DFT results

Crystal	Symmetry	Case	Theory	Remark	Result
TiGeO4	P63mc, hexagonal	on the lattice of TiSnO4	DFT-PBEsol	-	mean nearest-neighbor separation 1.844 Å; avg. NN distance at the Ge site (4 neighbors) 1.835 Å
BeZn3S4	P3m1	+1% biaxial strain in the (11-20) plane	PBEsol+D3	-	harmonic mean of the directional hole effective masses 0.502 m_0
A15 trimolybdenum silicide	-	-	DFT-PBE	doubtful	average DOS within approximately ±0.2 eV of the Fermi level 0.507 states/eV per atom
Hf2ZrGeSi2N8	C2, monoclinic	+2% uniaxial strain along [010], other dimensions held	HSE06@PBE	-	calculated minimum direct band gap 3.091 eV
In2Al2AsSb3	Pmm2	-0.8% biaxial strain in the (100) plane	DFT-PBEsol	-	lowest zone-centre optic mode frequency (negative when imaginary) 35.83 cm^-1
HfTiSi2O8	I-4m2	-	DFT (LDA)	-	calculated minimum direct band gap 2.535 eV
Sr2ScNbO6	Amm2, orthorhombic	+1.5% biaxial strain in the (010) plane	DFT-PBEsol	-	lattice constant a 8.185 Å; cell parameter along the b axis 5.666 Å; lattice constant c 5.834 Å; crystal density 5.022 g cm⁻³; mean nearest-neighbor separation 2.095 Å; min. O–1NN distance 1.902 Å
Zn2STe	P3m1	-	DFT (LDA)	without LO-TO splitting	highest phonon wavenumber at q = 0 (without LO–TO splitting) 309 cm^-1